DFT results

r²SCAN+rVV10 run on Cl7InY2 (space group Pnma, no. 62) finished: formation enthalpy = -2.38 eV atom⁻¹
r²SCAN run on MoFe4Ru (space group F-43m) finished: formation enthalpy = 0.14 eV atom⁻¹
r²SCAN run on CoGa3Si2Y3 (space group P-62m, no. 189) finished: formation enthalpy = -0.69 eV atom⁻¹
r²SCAN+rVV10 run on ordered FeSe0.5S0.5 (space group P4mm, no. 99) finished: formation enthalpy = -0.46 eV atom⁻¹
r²SCAN run on CaLaPtAu (space group Amm2) finished: formation enthalpy = -1.03 eV atom⁻¹
r²SCAN run on Fe5Ni7 (space group C2/m, no. 12) finished: formation enthalpy = -0.07 eV atom⁻¹
r²SCAN run on Sr2Ga3Sn (space group Fmmm) finished: formation enthalpy = -0.63 eV atom⁻¹
r²SCAN run on BaFeMoP2 (space group I-4m2, no. 119) finished: formation enthalpy = -0.80 eV atom⁻¹
r²SCAN run on GeSe3Y4 (space group Cmmm, no. 65) finished: formation enthalpy = -1.88 eV atom⁻¹
r²SCAN run on Ni2TaTi3 (space group P4/mmm, no. 123) finished: formation enthalpy = -0.21 eV atom⁻¹
r²SCAN+rVV10 run on C35H24Cu2N2O14 (space group P-1, no. 2) finished: formation enthalpy = -0.35 eV atom⁻¹
r²SCAN+U run on Cu4O(AsO4)2 (space group P-1) finished: formation enthalpy = -1.12 eV atom⁻¹